First-principles data

Ga2O3 in the amorphous phase, O atom (bonded to 3 Ga at 1.84 to 2.10 Å) (the lower in coupling of 2 such), defect-free, quenched sample 7 by DFT (r2SCAN) (remark: such values missed their lab check; a learned potential made the glass) -> C_Q(¹⁷O) 4.38 MHz, asymmetry η_Q of the quadrupole coupling tensor 0.25
amorphous indium-gallium oxide (1:5 In:Ga), O atom (bonded to 1 In and 2 Ga at 1.80 to 2.18 Å) (the 3rd highest in coupling of 3 such), defect-free, quenched sample 4 by DFT (r2SCAN) (remark: such values missed their lab check; a learned potential made the glass) -> C_Q(¹⁷O) 4.81 MHz, asymmetry η_Q of the quadrupole coupling tensor 0.47